Simulation summary

With HSE06, we obtain for the (100) surface of Al5As3Sb2 [Imm2] (8.3 Å film) a surface energy of 0.69 J/m². With HSE06, we obtain for Se(Si) in K2NiF4-type Ca₂SiO₄ [I4/mmm, no. 139] (1 in 5) a calculated widest gap near the Fermi level of 4.862 eV and a calculated gap between filled and empty levels of 4.862 eV. With r2SCAN, we obtain for the (001) V₄AgTe₈ surface [F4̄3m, no. 216] (10.9 Å film) a surface energy of 0.31 J/m². With PBEsol, we obtain for a (110)-oriented slab of ZrPd₂In (about 9 Å thick) a lattice constant a of 4.619 Å, a lattice constant b of 6.533 Å, a mean distance to the nearest neighbour of 2.734 Å and a height between the outermost atoms of 7.041 Å. Calculations on Hᵢ[0] in CaPdSeO₆ [P312, no. 149] (27-atom cell) with HSE06 yield a largest shift of a host atom of 0.304 Å. Calculations on HfZrSnN [P6̄m2, no. 187] with HSE06 yield a density of states within about 0.4 eV of the Fermi level of 0.372 states/eV per atom. Calculations on Mn(In) in w-InN (4.17% Mn) with r2SCAN yield a lattice constant a of 3.540 Å, a lattice constant c of 5.686 Å, a mean distance from the doped site to its 4 nearest neighbours of 1.983 Å and a change in volume per atom of -1.018 %. With r2SCAN, we obtain for W(V) in bcc V (1 in 32) a lattice constant a of 2.992 Å, a mean distance from the doped site to its 8 nearest neighbours of 2.613 Å and a change in volume per atom of 0.597 %.